{"formula": "rock-salt LiCl", "sg": "Fm-3m", "expt.": "band gap 9.33 eV", "xc": "HSE", "calculated widest gap near the Fermi level [eV]": 7.942, "calculated gap between filled and empty levels [eV]": 7.942}
{"formula": "Fe4Ni", "sg": "C2/m, No. 12", "case": "(100) face, 17.2 Å film", "xc": "EAM (force field)", "surface energy [J/m2]": 1.9}
{"formula": "tungstic oxide (WO3)", "sg": "P4/mmm, No. 123", "case": "neutral O vacancy (site 2 of 2), under -1% of biaxial strain in the (001) plane, 32-atom cell, W-rich", "xc": "GGA-PBEsol", "remark": "doubtful", "defect formation energy [eV]": -0.1}
{"formula": "ordered Ge0.25Si0.75", "sg": "P2/m, No. 10", "case": "neutral Si vacancy (next to 4 Si), 32-atom cell, Si-rich", "xc": "PET-OMat-S (machine-learned potential)", "defect formation energy [eV]": 2.9}
{"formula": "Bi2PV3C6", "case": "sheet", "xc": "HSEsol", "remark": "doubtful", "electron affinity [eV]": 5.6}
{"formula": "fcc gold", "case": "(111) face, 9.4 Å film", "expt.": "Au (fcc, Fm-3m): mean surface energy 1.4 J/m² (solid surface tension)", "xc": "PBE+D3", "remark": "doubtful: it includes the strain energy of another functional's geometry", "surface energy [J/m2]": 1.5}
{"formula": "Al2InGa2P5", "sg": "Imm2, No. 44", "xc": "PET-OMAD-S (machine-learned potential)", "volume [Å³/atom]": 21}
{"formula": "Sn3S2Se4", "sg": "Cm", "case": "sheet, 1 layer", "xc": "GGA-PBEsol", "remark": "doubtful: it includes the strain energy of another functional's geometry", "energy of formation [eV/atom]": -0.4}
{"formula": "MgSn3O4", "sg": "Cm", "case": "sheet, 2 layers", "xc": "PBE+D3", "remark": "doubtful", "work function [eV]": 2.9}
{"formula": "Cd5S2SeTe2", "sg": "Cm, No. 8", "case": "Br-on-Te substitution (site 2 of 2), 1 in 6", "xc": "r²SCAN", "substitution energy [eV]": 0.1}
{"formula": "ScZrRu3Ni3", "sg": "P-4m2, No. 115", "xc": "RPBE", "remark": "doubtful: it includes the strain energy of another functional's geometry", "energy of formation [eV/atom]": -0.2}
{"formula": "CoNiB", "sg": "Ima2, No. 46", "case": "(010) face, 7.4 Å film", "xc": "GGA-PBEsol", "work function [eV]": 4.4}
{"formula": "ordered RuGe0.5Si0.5", "sg": "P21, No. 4", "xc": "PET-MAD-S 1.6 (machine-learned potential)", "volume [Å³/atom]": 14}
{"formula": "TaWO4", "sg": "Cmmm, No. 65", "case": "(010) face, 14.2 Å film", "xc": "PW91", "work function [eV]": 5.1}
{"formula": "ScFeCl6", "sg": "R3, No. 146", "xc": "LAK", "largest spin moment on one atom [μB]": 4.052}
{"formula": "PdNi3", "sg": "Pmmn, No. 59", "case": "(100) face, 6.2 Å film", "xc": "PET-OMat-S (machine-learned potential)", "surface energy [J/m2]": 1.7}